amorphous phase of In-Ga-Zn-O with 2:3:1 cation stoichiometry, Zn atom (with a share of the trapped electrons; neighbours O at 1.97, 2.00 and 2.10 Å; nearest metal In at 2.54 Å; 1.42 Å from the defect) at an O vacancy (charge 0; the missing O was bonded to 2 In, 1 Ga and 1 Zn; nearest metals Zn at 1.4 Å, In at 1.8 Å, In at 2.3 Å, Ga at 2.7 Å and Ga at 3.8 Å) by LAK ΔSCF on r2SCAN geometries (remark: not checked against measurements; a learned potential made the glass) → ΔBE(Zn 2p) relative to the Zn mean in the defect-free film 0.31 eV
amorphous indium zinc oxide with an atomic In:Zn ratio of 1:3, Zn atom (neighbours O at 2.03, 2.04, 2.18 and 2.44 Å; H at 1.63 Å; nearest metal Zn at 3.00 Å; 1.63 Å from the defect) at two interstitial H from a split H2 (charge 0; as one H on metal and a hydroxyl; the metals nearest to either H are Zn at 1.6 Å, Zn at 2.3 Å, Zn at 2.4 Å, Zn at 2.4 Å and Zn at 2.6 Å) by r2SCAN ΔSCF (remark: not checked against measurements; a learned potential made the glass) → ΔBE(Zn 2p) relative to the Zn mean in the defect-free film 0.19 eV
amorphous gallium zinc oxide with an atomic Ga:Zn ratio of 1:5, Zn atom (neighbours O at 1.98, 2.05 and 2.16 Å; H at 1.67 Å; nearest metal Zn at 2.85 Å; 1.67 Å from the defect) at interstitial H (charge -1; as H on metal; nearest metals Zn at 1.7 Å, Zn at 1.7 Å, Zn at 2.2 Å, Zn at 2.8 Å and Zn at 3.4 Å) by r2SCAN ΔSCF (remark: not checked against measurements; a learned potential made the glass; usually not the lowest form at this charge; without the cell's charged background, about 0.2 eV higher per unit of positive charge) → ΔBE(Zn 2p) relative to the Zn mean in the defect-free film 0.17 eV